DFT results

HSE gives tetragonal ReNi$_5$Al in P4/mmm a mean atomic volume of 12.2 Å³ per atom.